formula  system  functional  remark  result
oxygen vacancy near the Al2SiO5/GaN(0001) interface  4.8 Å from the N-face GaN (000-1) interface (interface 2) into the amorphous Al2SiO5, bonded to 3 Al  HISS  one site in one model; a metastable level in HSE06; not converged with the cell's size; the same calculation in HSE06 missed its lab check  +1/0 trap level above the GaN valence band edge 3.49 eV
germanium  point defect Mn_i, at the measured lattice, charge +1, spin 2, about C3v symmetry, nucleus: Mn with 10 Ge at 2.46 to 2.89 Å, part of the defect and with the most spin  HSE06 hybrid DFT  transition-metal guests' couplings missed their lab check; the orbital term is left out, and may be large  isotropic hyperfine constant a of ⁵⁵Mn -109 MHz; ⁵⁵Mn dipolar HFC constant (A∥ − A_iso)/2 -15.3 MHz
indium phosphide  point defect Sr_In, defect charge -1, concentration 1e20 cm⁻³, carrier-phonon scattering not included  r2SCAN + T-matrix and Boltzmann transport  this method missed its lab check on dopants that give free carriers  average mass-only phonon-defect scattering rate at 0.5 THz 0.0029 ns⁻¹; average mass-only phonon-defect scattering rate at 1 THz 0.062 ns⁻¹; average mass-only phonon-defect scattering rate at 1.5 THz 0.60 ns⁻¹; average mass-only phonon-defect scattering rate at 2 THz 4.9 ns⁻¹; average mass-only phonon-defect scattering rate at 3 THz 15 ns⁻¹
Ce-substituted perovskite SrHfO3 (1 Ce on Hf sites per 8 formula units)  P-1, cell relaxed at zero pressure, pseudocubic frame with a ≤ b ≤ c  PBEsol on r2SCAN+rVV10 geometries  this method missed its lab check  ion-clamped dielectric constant in the a direction 4.54; bb component of the electronic dielectric tensor 4.57; high-frequency dielectric constant along c 4.57
Pb-substituted perovskite CaTiO3 (6 Pb on Ca sites per 8 formula units)  one special quasirandom structure, stress-free  HSE06 on r2SCAN+rVV10 geometries  not checked against measurements; functionals give different forms of the perovskite cell  energy measured from the phase-separated perovskites 0.25 CaTiO3 + 0.75 PbTiO3 31.1 meV per formula unit
gaseous BMe(NH2)2  name: diamino(methyl)borane  G0W0@ωB97X-D3(BJ)//ωB97X-D3(BJ)  -  EB of occupied level 7 (numbered from the HOMO, degenerate levels grouped) 16.9 eV; EB of occupied level 8 (numbered from the HOMO, degenerate levels grouped) 17.6 eV
H_i in a-Sn-Zn-O (Sn:Zn = 1:1)  Δμ = 0 relative to ½H2, EF = CBM, sample 1 with 155 atoms  r2SCAN meta-GGA  a learned potential made the glass; the activation energy is too high, to judge by measurements on In-Ga-Zn oxides  formation energy of the most stable site plus percolation barrier for migration, charge +1 -0.10 eV
regular arsenic-arsenic bond near the interface of Al2O3 with the arsenic-terminated (001) face of In0.5Ga0.5As  1.2 Å into the In0.5Ga0.5As from interface 1, the upper As-terminated (001) face of In0.5Ga0.5As against Al2O3, total charge 0, reaction: among the atoms of As-As + NH3, a step that breaks As-Al, O-Al and N-H and forms As-H  r2SCAN meta-GGA  one path at one site in one model; a more direct path may be much lower; the products have a lower arrangement; not checked against measurements  Ea,rev 1.01 eV